{"formula": "amorphous InGaO_x (In/Ga = 1/5)", "case": "Ga atom (bonded to 4 O; 3.69 Å from the defect) at an O vacancy (charge 0; the missing O was bonded to 3 Ga; nearest metals Ga at 1.4 Å, Ga at 1.7 Å, Ga at 2.8 Å, Ga at 3.1 Å and Ga at 3.3 Å)", "xc": "r²SCAN", "remark": "such values missed their lab check; a learned potential made the glass; includes a lasting rearrangement of the glass", "⁷¹Ga quadrupolar coupling constant C_Q [MHz]": 13.7, "ηQ": 0.50}
{"formula": "amorphous Ga2O3 (a-Ga2O3)", "case": "Ga atom (bonded to 4 O; 1.63 Å from the defect) at an O vacancy (charge +2; the missing O was bonded to 3 Ga; nearest metals Ga at 1.6 Å, Ga at 2.5 Å, Ga at 2.7 Å, Ga at 3.2 Å and Ga at 3.3 Å)", "xc": "r²SCAN", "remark": "such values missed their lab check; a learned potential made the glass", "⁷¹Ga quadrupolar coupling constant C_Q [MHz]": 21.7, "ηQ": 0.58}
{"formula": "hydroxylated (0001) surface of wurtzite ZnO with 5.6 bridging OH groups per nm²", "case": "C atom (in C6H16NSi; bonded to 3 H and C; one of 4 alike) of reacted SiH3(NiPr2) (split into C6H16NSi (on O) and H (on Zn)), adsorbed at a surface density of 0.92 × 10¹⁴ per cm²", "xc": "PBEsol ΔSCF on r2SCAN+rVV10 geometries", "remark": "not checked against measurements; the slab has an unscreened polarization field; other products may be lower", "C 1s binding energy shift relative to C bonded to 3 H and C in gas-phase SiH3(NiPr2) [eV]": -1.88}
{"formula": "amorphous In-Ga oxide (In:Ga = 1:2)", "case": "In atom (with a share of the trapped electrons; neighbours O at 2.10, 2.10 and 2.17 Å; nearest metal Ga at 2.50 Å; 4.76 Å from the defect) at interstitial H (charge -1; as a hydroxyl; nearest metals Ga at 2.3 Å, Ga at 2.4 Å, Ga at 2.6 Å, Ga at 3.0 Å and In at 3.3 Å)", "xc": "HSE06 on r2SCAN geometries", "remark": "such values missed their lab check, which had only other elements; a learned potential made the glass; metals trap two of the electrons, and in HSE06 such forms are almost never as stable as charge +1", "¹¹⁵In C_Q [MHz]": -438, "ηQ": 0.61}
{"formula": "a Si vacancy near the interface of SiO2 on Si(111)", "case": "4.9 Å into the Si from interface 1, at a site bonded to 4 Si, Fermi level at the VBM of Si, against Si", "xc": "HSE06", "remark": "one site in one model; a nearby site is lower; a lower state of another sort isn't counted; not checked against measurements", "ΔEf, charge state +1 [eV]": 3.84, "ΔEf, charge state 0 [eV]": 3.81, "ΔEf, charge state -1 [eV]": 4.62}
{"formula": "monoclinic HfO2", "sg": "P21/c, monoclinic", "case": "tantalum-scandium pair (TaHf–ScHf), charge -1, spin 1/2, about C1 symmetry, nucleus: O with 1 Hf at 2.01 Å, 1 Ta at 2.02 Å and 1 Sc at 2.15 Å, 2.02 Å from the atom with the most spin", "xc": "HSE06", "principal component of A(¹⁷O) with the smallest absolute value [MHz]": -2.91, "principal component of A(¹⁷O) with the second-largest magnitude [MHz]": 8.24, "largest-magnitude principal value of the ¹⁷O hyperfine tensor [MHz]": 8.73, "core spin-polarisation contribution to A_iso(¹⁷O) [MHz]": 1.04}
{"formula": "Ta2AlC", "sg": "P63/mmc, hexagonal", "case": "substitutional scandium impurity at the tantalum site (ScTa)", "xc": "PBEsol on r2SCAN geometries", "remark": "not checked against measurements", "dissolution energy of Sc with elemental bulk Sc and Ta as reference states [eV]": -0.41}
{"formula": "single Au atom adsorbed at an A-type, square-microfaceted step of Os(0001)", "xc": "transition-state theory on PBEsol with r2SCAN+rVV10's prefactor", "remark": "the same calculation in r2SCAN+rVV10 missed its lab check on barriers", "hop frequency per pathway for crossing the descending step at 25 °C [s⁻¹]": 4.6e+09, "hop frequency per pathway for crossing the descending step at 100 °C [s⁻¹]": 1.4e+10, "hop frequency per pathway for crossing the descending step at 250 °C [s⁻¹]": 4.9e+10}
{"formula": "α-cristobalite SiO2(101) with 4.9 single silanols per nm²", "case": "reaction O-SiH(NMe2)2* + H2O → O-Si(NMe2)2(OH)* + H2 (co-reactant's ligand exchange; following O-H* + SiH(NMe2)3 → O-SiH(NMe2)2* + HNMe2; the grafted Si is bonded to one O of the surface), 1.63 nm² cell", "xc": "r2SCAN+rVV10", "remark": "this method missed its lab check on barriers; a higher saddle may lie on the way", "barrier height ΔE‡ referenced to the adsorbed reactant state [eV]": 1.60, "ΔETS (vs. separated reactants) [eV]": 0.90, "Ea,rev (from adsorbed products) [eV]": 1.65}
{"formula": "electron-impact ionization of gaseous SbCl3(thf) releasing the atomic ion Cl⁺ and leaving neutral SbCl2(thf), with 2 outgoing electrons", "case": "thf: tetrahydrofuran", "xc": "B2GP-PLYP-D3(BJ)//ωB97X-D3(BJ)", "remark": "not checked against measurements", "thermodynamic threshold (T = 0 K) [eV]": 16.29}
{"formula": "As_Al near the Al2O3/In0.5Ga0.5As(001) heterointerface on the cation-terminated face", "case": "2.1 Å into the amorphous Al2O3 from interface 1, the upper cation-terminated (001) face of In0.5Ga0.5As against Al2O3, at a site bonded to 6 O", "xc": "HSE06", "remark": "one site in one model; includes a wider rearrangement of the stack; not converged with the cell's size; this method missed its lab check", "Hubbard U of the defect level, U_eff, with q = +1 as the middle charge state [eV]": -1.66}
{"formula": "(0001)-oriented β-Si3N4 with 6.0 NH2 and 6.0 NH surface species per nm²", "case": "band of the Si-N stretch of NH2 bonded to Si (mixed with the motion of the slab's own bonds; 6 modes per cell) at the reacting site after the step N-H* + MoF6 → N-MoF5* + HF, simulation cell of 1.5 nm²", "xc": "r2SCAN+rVV10", "remark": "other bonds also changed, which the equation doesn't show; the product may have lower forms", "⟨d⟩ of the stretching bonds [Å]": 1.713, "longitudinal Cartesian force constant between the bonded atoms [eV/Å²]": 22.0, "fraction of the band's vibrational character from the assigned motion [%]": 74}
{"formula": "C2H4 adsorbed on Al/Cu-terminated η2-CuAl(001) (axes b < c < a)", "xc": "detailed balance with unit sticking on RPBE//rev-vdW-DF2", "remark": "the same calculation in rev-vdW-DF2 missed its lab check on binding energies", "log10(kd/s⁻¹) for desorption at 200 °C": 8.6, "log10(kd/s⁻¹) for desorption at 300 °C": 10.0, "log10(kd/s⁻¹) for desorption at 400 °C": 11.0}
{"formula": "clean Ta(110)", "case": "As atom (bonded to 4 Ta of the surface) of reacted AsH3 (split into As (on Ta) and 3 × H (on Ta)), adsorbed at a surface density of 0.81 × 10¹⁴ per cm²", "xc": "RPBE ΔSCF on r2SCAN+rVV10 geometries", "remark": "not checked against measurements; other products may be lower", "shift in As 3d5/2 core ionisation energy (binding energy plus adsorbate-free surface work function) relative to arsenic attached to 3 H in AsH3 gas [eV]": -4.42}
{"formula": "initially bare Ir(100), after adsorbing 27.2 O per nm²", "case": "1.18 nm² cell", "xc": "r2SCAN+rVV10", "remark": "a rebuilt layer, which a real surface needn't reach; from a provisional projection", "mean ICOHP per O–Ir bond for added O coordinated to 3 Ir and lying more than 0.6 Å below at least one of them [eV]": -4.06, "average O-Ir bond order (ICOBI) for added O bonded to 3 Ir (at least one of them more than 0.6 Å above the O)": 0.46}
{"formula": "HfZrO4", "sg": "Pc, monoclinic", "case": "tantalum-lanthanum pair (TaHf–LaHf), alloy with ordered site occupancies, energetically preferred defect structure taken separately for each charge", "xc": "HSE06", "remark": "not checked against measurements", "relaxation volume in charge state 0 [Å3]": 10.7, "biaxial strain coefficient of the formation energy, (001) plane, tensile strain positive, charge state q = 0 [meV/%]": -201, "dE_f/dε (uniaxial stress ∥ [100], tensile ε > 0, q = 0) [meV/%]": -62}